Computed values

| Formula | Symmetry | System | Theory | Remark | Result |
|---|---|---|---|---|---|
| SnSi5C6 | P3m1 | neutral H interstitial, 48-atom cell, from the pure elements | WC | doubtful: it includes the strain energy of another functional's geometry | defect formation energy 1.91 eV |
| Hf3ZrC4 | Pm-3m | - | DFT (r2SCAN) | - | density 11.09 g/cm³; mean distance to the nearest neighbour 2.329 Å; lattice constant a 4.658 Å; mean distance from Hf to its 6 nearest neighbours 2.329 Å; mean distance from Zr to its 6 nearest neighbours 2.329 Å |
| MnS₂ | Pa3̄ | (001) facet, 8.2 Å thick film | DFT (PBEsol) | doubtful | density of states within about 0.2 eV of the Fermi level 0.461 states/eV per atom; spin polarisation near the Fermi level -3.07 %; largest spin moment on one atom 2.686 μB |
| Li₂NbSbO₆ | R3 | - | DFT (PBE) | - | lattice constant a 5.185 Å; lattice constant c 13.81 Å |
| OsSi | R3 | neutral vacancy on the silicon sublattice (V_Si) (4-fold site), biaxially strained by +1% in the (111) plane, supercell of 32 atoms, silicon-rich | DFT (PBE) | doubtful: it includes the strain energy of another functional's geometry | defect formation energy 2.37 eV |
| Ta₂WMoS₈ | Pmm2 | chlorine substituting for sulfur (Cl_S) (next to 1 Mo and 2 Ta), 6.25% Cl-doped | PBE+D3(BJ) | - | density of states within about 0.4 eV of the Fermi level 0.336 states/eV per atom |
| GaAlAsSb | R3m | neutral arsenic on the gallium site (As_Ga), biaxially strained by +0.8% in the (0001) plane (ordered-cell indices), supercell of 28 atoms | DFT (PBE) | doubtful | net spin moment of the cell 0.235 μB; largest spin moment on one atom 0.024 μB |
| Sc₅AlN₆ | C2/m | (100) facet, 13.2 Å thick film | HSE06+D3(BJ) | - | electron affinity 2.70 eV |